Task: estimate the DFT (r2SCAN) result for Sr₃Pt₃In in No. 12.
Answer: states at the Fermi level 0.36 per eV per atom

Task: estimate the DFT (r2SCAN) result for Mg₂InGa in No. 123.
Answer: states at the Fermi level per eV per atom of its element (In 5s) 0.086, states at the Fermi level per eV per atom of its element (In 5p) 0.40, states at the Fermi level per eV per atom of its element (Ga 4s) 0.090 and states at the Fermi level per eV per atom of its element (Ga 4p) 0.42

Q: What does DFT (r2SCAN) give for Y5ScZn6 in Cmmm?
A: The unscreened plasma energy of free electrons is 3.78 eV, the least unscreened plasma energy over polarisations is 3.44 eV, the lowest plasmon is 12.82 eV, the sunlight absorbed by an opaque piece is 48 %, the daylight through a 10 nm film is 27 % and the width of hyperbolic range is 0.00 eV.

Q: What does r2SCAN+U give for Fe₃Am(BO₃)₄ in No. 5?
A: The largest spin moment within a sphere is 5.45 μB.